Computed values

amorphous indium-zinc oxide (2:1 In:Zn), O atom (of a hydroxyl; neighbours In at 2.08 Å (which has 5 O), In at 2.10 Å (5 O); H at 0.997 Å; 1.0 Å from the defect) at interstitial H (charge +1; as a hydroxyl; nearest metals Zn at 2.5 Å, In at 2.6 Å, In at 2.7 Å, In at 3.1 Å and Zn at 3.1 Å) by r²SCAN ΔSCF (remark: a learned potential made the glass; includes a lasting rearrangement of the glass; without the cell's charged background, about 0.2 eV higher per unit of positive charge) -> ΔE$_B$(O 1s) with respect to the pristine-film O average 1.04 eV
Si–C bond cleavage in the low-k organosilicate cluster model Si(OH)F$_2$–CH$_3$ by F⁻ with NH$_4$⁺ in aqueous solution, 3 further explicit waters, etchant at 1 mol/L, its parts already together, associative path by ωB97M-V/SMD//B3LYP-D4 (remark: this method missed its lab check) -> free energy of the pre-reaction complex with respect to the isolated reactants at 25 °C 15.8 kJ/mol, Gibbs free energy of the first transition state (Si-F bond formation) relative to the separated reactants at 25 °C 29.6 kJ/mol, free-energy difference at 25 °C (first intermediate, an adduct, minus separated reactants) 9.8 kJ/mol, relative Gibbs energy of TS2 at 25 °C (forming Si–O bond, 2 H transfers, separated reactants = 0) 122.5 kJ/mol, Gibbs free energy change from the separated reactants to the second intermediate, an adduct, at 25 °C 111.4 kJ/mol, free energy of the third transition state (2 hydrogen transfers) relative to the isolated reactants at 25 °C 121.5 kJ/mol
amorphous HfO2 on amorphous In3GaZn2O8, Zn atom (bonded to 3 O at 1.81 to 1.94 Å; 2.4 Å from the defect's centre; 1.7 Å into the amorphous In3GaZn2O8 from the interface) at an O vacancy (charge +2; 0.1 Å into the amorphous HfO2 from the interface) in a stack by HSE06 ΔSCF (remark: atoms' shifts narrowly missed their lab check; one small model of the interface; includes a wider rearrangement of the stack; atoms move off their sites) -> change in the same atom's Zn 2p binding energy on introducing the defect 1.33 eV
a-InGaZnO (In:Ga:Zn = 1:3:2), In atom (bonded to 6 O; 2.78 Å from the defect) at interstitial H (charge -1; as a hydroxyl; nearest metals Ga at 2.3 Å, Zn at 2.4 Å, Zn at 2.7 Å, In at 2.8 Å and Ga at 2.8 Å) by r2SCAN (remark: such values missed their lab check, which had only other elements; a learned potential made the glass; metals trap two of the electrons, and in HSE06 such forms are almost never as stable as charge +1; includes a lasting rearrangement of the glass) -> ¹¹⁵In nuclear quadrupole coupling constant (C_Q) 213 MHz, EFG asymmetry parameter η 0.62
HfF$_2$* → HfF* + F* on Hf/N-terminated HfN(100) by harmonic transition-state theory on optB88-vdW//rev-vdW-DF2 (remark: the same calculation in rev-vdW-DF2 missed its lab check on barriers) -> decadic logarithm of the forward rate coefficient in s⁻¹ at 200 °C -5.5, decadic logarithm of the forward rate coefficient in s⁻¹ at 300 °C -2.3, decadic logarithm of the forward rate coefficient in s⁻¹ at 400 °C 0.0, 300 °C reverse rate constant per site at unit coverages, log10(k/s⁻¹) 4.9
amorphous indium-gallium oxide (2:1 In:Ga), O atom (bonded to 4 In at 2.09 to 2.46 Å), defect-free, quenched sample 6 by LAK on r²SCAN geometries (remark: such values missed their lab check; a learned potential made the glass) -> oxygen-17 quadrupolar coupling C_Q -2.56 MHz
baddeleyite-type HfO$_2$, defect pair of an Al-on-Hf substitution and an Al-on-Hf substitution, in its lowest form at each charge by DD-r²SCAN (remark: not checked against measurements) -> ΔV$_{rel}$ (q = -2, E$_F$ = E$_V$) -3.4 Å³, defect relaxation volume in charge state -2 at E$_F$ = E$_{CBM}$ -5.9 Å³, dE_f/dε_∥ ((001) biaxial strain, tension positive, charge state -2, E$_F$ = E$_{VBM}$) 260 meV/%, linear coefficient of E$_f$(ε) for uniaxial stress in the [100] direction, ε > 0 in tension, charge state -2, ε$_F$ at the VBM -43 meV/%
single Zn adatom on 4H-SiC(0001) with one H bonded to each top Si atom by rev-vdW-DF2 (remark: the same calculation in r2SCAN+rVV10 missed its lab check on barriers; a barrier under about 0.01 eV isn't resolved) -> activation energy for adatom hopping along the easiest direction 0.001 eV
GaAs, defect pair of a Se-on-As substitution and a H interstitial, charge +1, spin 1/2, about C3v symmetry, nucleus: Ga with 1 H at 1.69 Å and 3 As at 2.42 Å, 3.45 Å from the atom with the most spin by r²SCAN on HSE06 geometries (remark: this charge is never the stable one) -> site spin magnetisation (Voronoi-cell integration) 0.123 electrons
initially clean Al(110) with 2.2 O atoms added per nm², recoil ejection of AlO from the surface, kick along the outward normal to the group AlO as a whole with ligands that it shared with its neighbours, which has 6 Al-Al, 1 Al-O and 2 O-Al bonds to the surface and whose Al lies 1.29 Å below the highest atom, 0.90 nm² cell at 0 K by r2SCAN -> average Al-Al bond length to the surface before the kick 2.78 angstrom, Al–O bond length to the surface before the recoil 1.89 angstrom, mean length of its O-Al bonds to the surface before the kick 1.81 angstrom, pre-kick Al-O bond length in the group 1.89 angstrom, Q$_{Bader}$(group) before recoil -0.36 e, pre-kick Bader charge of the kicked Al 1.41 e
interstitial H near the interface of ZrO$_2$/SiO$_2$ on Si(001), 1.0 Å into the amorphous ZrO2 from interface 3, the second interface of SiO2 with ZrO2, bonded to 1 O at charge +1, bonded to 2 Zr at charge -1 by HSE06 (remark: one site in one model; its depth differs with its charge) -> total spin magnetic moment (q = -1) 0.00 Bohr magnetons, d(H–Zr), shortest bond of the H atom, q = -1 1.992 angstrom, Q(H) from IAO analysis, charge state -1 -0.36 e
aqueous cleavage of the Ge-N bond of Ge(OH)3-NHGeH3 (a cluster model of germanium oxynitride) by water, 3 further explicit waters, in pure water, associative path by r²SCAN-D4/SMD//B3LYP-D4 (remark: this method missed its lab check; the change with temperature is unreliable) -> log10(k$_{Eyring}$/s⁻¹) per bond at 80 °C in pure water 6.3, log10(k$_{Eyring}$/s⁻¹) per bond at 160 °C in pure water 5.7
RhO(MeCp) adsorbed on Rh(100) by optB88-vdW//rev-vdW-DF2 (remark: the same calculation in rev-vdW-DF2 missed its lab check; a bond is so stretched that an adsorbate may be little more than its pieces) -> formation energy taking Rh(s), CH$_4$(g), H$_2$O(g) and H$_2$(g) as the reference states 5.03 eV
tetragonal TaAs (I4$_1$md), isolated 0.59 nm thick (001) slab, 4 atomic layers, unlike faces with the top one Ta-terminated, with 8.4 F atoms/nm² adsorbed in an ordered layer on the top face, 300 K, current along the less conductive in-plane <100> axis by RPBE on rescaled r²SCAN geometries (remark: not checked against measurements) -> ballistic conductance normalised to width 3.21 G₀/nm, area-normalized ballistic conductance 0.420 ×10¹⁵ S/m², conductance per unit cross section relative to bulk in the ballistic limit 10.4, electrical conductivity normalized to the bulk value for the same constant relaxation time 6.34, ballistic conductance relative to the clean film along the same crystal direction 0.961
orthorhombic NiSi (Pnma), randomly distributed F_Si substitutional defects, 6.2 per 100 lattice sites, or 12% of the Si sites by PBEsol (remark: many defects may have changed form on relaxing; a cell changed shape, which a film might not allow) -> typical F–F nearest-neighbor distance 2.67 angstrom, typical distance d(F–Si) to the closest Si atom 2.86 angstrom, typical distance d(F–Ni) to the closest Ni atom 2.01 angstrom, typical Si–Si nearest-neighbor distance 2.59 angstrom, typical distance d(Si–Ni) to the closest Ni atom 2.27 angstrom, typical Ni–Ni nearest-neighbor distance 2.63 angstrom
InP (F-43m), interstitial Cu at the In core of the 90° Shockley partial, Burgers vector 1/6⟨112⟩, line along ⟨110⟩, glide plane (111), core structure: glide set, with the double-period reconstruction, one defect per 16.7 Å of line by HSE06 on r²SCAN geometries (remark: the same calculation in r2SCAN missed its lab check in Si; includes the potential of a charged line, which depends on the cell) -> dislocation binding energy for a Fermi level 0.82 eV above the valence band maximum, positive if attractive 0.80 eV, dislocation binding energy for a Fermi level 1.35 eV above the valence band maximum, positive if attractive 0.80 eV
interstitial-type O defect near the boundary of non-crystalline La$_2$O$_3$ on non-crystalline SiO$_2$, 5.3 Å into the amorphous La2O3 from interface 1, bonded to 3 La + 1 O at charge +2, bonded to 4 La at charge -2 by HSE06 (remark: one site in one model; shallow levels aren't counted; includes a wider rearrangement of the stack; the defect moves or rebonds away from this site) -> stable charge state at the a-La$_2$O$_3$ VBM 2 e, stable charge state at the CBM of amorphous La$_2$O$_3$ -2 e
unmodified platinum (111), ordered monolayer of the alcohol C18H38O (R-OH → RO* + ½ H2, R = octadecyl), 5 molecules per nm², 1 per cell by rev-vdW-DF2 (remark: this kind of calculation missed its lab check; such changes were mostly too negative) -> work function change upon coating -1.34 eV
amorphous Al2O3 on amorphous SiO2, O atom (bonded to 3 Si at 1.76 to 1.78 Å; 4.3 Å from the defect's centre; 3.0 Å into the amorphous SiO2 from the interface) at an O vacancy (charge +2; 4.8 Å into the amorphous SiO2 from the interface) in a stack by PBEsol ΔSCF on HSE06 geometries (remark: atoms' shifts narrowly missed their lab check; one small model of the interface; atoms move off their sites) -> change in the same atom's O 1s binding energy on introducing the defect 2.54 eV, initial-state component of the O 1s CLS vs. the same atom in the defect-free cell 2.80 eV, final-state contribution to the O 1s core-level shift relative to the same atom without the defect -0.26 eV
tetragonal InAlP$_2$ (P$\bar{4}$m2), Mo-on-Al substitution by r²SCAN with HSE06 band edges (remark: less sure for a partly filled d or f shell) -> (+/0) defect level above the top of the valence band 1.24 eV, (+/0) defect level below the bottom of the conduction band 1.02 eV, (0/-) defect level above the top of the valence band 1.72 eV, (0/-) defect level below the bottom of the conduction band 0.55 eV
vapor-phase conversion of InCl$_3$ to In((CH$_3$)$_3$CNH)Cl$_2$ by protonolysis with (CH$_3$)$_3$CNH$_2$ (byproduct HCl) by collision-limit rate theory on r²SCAN-D4//ωB97X-D3(BJ) (remark: the same calculation in ωB97M-V missed its lab check on rates; no saddle was found, and the real rate may be far lower; the pair may be trapped as a complex) -> log10 of an upper bound on the high-pressure-limit rate coefficient in cm³ molecule⁻¹ s⁻¹ at 100 °C -21.8, log10 of an upper bound on the high-pressure-limit rate coefficient in cm³ molecule⁻¹ s⁻¹ at 200 °C -19.4, log10 of an upper bound on the high-pressure-limit rate coefficient in cm³ molecule⁻¹ s⁻¹ at 300 °C -17.8, log10 of an upper bound on the high-pressure-limit rate coefficient in cm³ molecule⁻¹ s⁻¹ at 400 °C -16.6
AlN, defect pair of a Ca-on-Al substitution and a Zr-on-Al substitution, charge +1, spin 1/2, about C1 symmetry, nucleus: Ca with 5 N at 2.16 to 2.76 Å, part of the defect, 2.19 Å from the atom with the most spin by DD-PBE0 on HSE06 geometries (remark: the isotropic part lacks core polarization) -> ⁴³Ca Fermi contact coupling -17.8 MHz, anisotropic ⁴³Ca hyperfine constant b (A∥ = a + 2b) -8.93 MHz
diffusion of H along the (20$\bar{2}$1)[1$\bar{2}$10] symmetric tilt GB in hcp Ru by PBEsol (remark: the same calculation in r2SCAN missed its lab check) -> migration activation energy E$_m$ of the H interstitial along [1$\bar{2}$10] 0.10 eV, migration activation energy E$_m$ of the H interstitial along [10$\bar{1}$$\bar{4}$] 0.95 eV
gaseous SiH3(iPr-amd), name: (N,N'-diisopropylacetamidinato)silane by binary-encounter-Bethe (BEB) theory on G0W0 levels//ωB97X-D3(BJ) (remark: this method missed its lab check) -> peak total electron-impact ionisation cross-section 31.7 Å²